Simulation summary

At the r2SCAN+rVV10 shifted to the HSE06 gap level, In2Se2S [C2/m] shows a refractive index at 589 nm (at 22° from a) of 2.90, a refractive index at 589 nm (along b) of 2.97 and a refractive index at 589 nm (at 24° from c) of 3.05.